First-principles data

| formula | case | method | result |
|---|---|---|---|
| transition state of the gas-phase oxidative addition Rh(Me-amd)(CO)2 + SiH2Cl2 → RhH(Me-amd)(SiHCl2)(CO)2 | singlet path; Me-amd: N,N'-dimethylacetamidinate | ωB97X-D3(BJ) | magnitude of the imaginary frequency 136 cm-1; total Hirshfeld charge on the first reactant's atoms 0.14 e |
| second transition state in the aqueous cleavage of the Zr-O bond of Zr(OH)3-OZr(OH)3 (a cluster model of ZrO2) by HO2⁻ (keeping its O-O bond) | 3 further explicit waters, etchant at 1 mol/L, a path on which the metal first binds the new group; at this point: H transfer | B3LYP-D4/C-PCM | magnitude of the imaginary frequency 471 cm-1 |
| transition state of the gas-phase reaction Ru(C2H5)Cp(CO)2 + SiF(OH)(OSiH3)2 → Ru(OSiF(OSiH3)2)Cp(CO)2 + C2H6 | singlet path, step 1 of 2; second reactant: a molecular model of a silanol beside a fluoride; surface modeled: silica | ωB97X-D3(BJ) | magnitude of the imaginary frequency 901 cm-1; Ru-H distance (additional bond between the two reactants) 1.96 Å; Ru-H Mayer bond order (additional bond between the two reactants) 0.16; total Hirshfeld charge on the first reactant's atoms 0.53 e |
| gas-phase protonolysis TS for MoBr4 + CH3OH → Mo(CH3O)Br3 + HBr | via the spin-triplet route | ωB97X-D3(BJ) | magnitude of the imaginary frequency 708 cm-1; total Hirshfeld charge on the first reactant's atoms -0.06 e; net spin population on the first reactant's atoms 1.95 |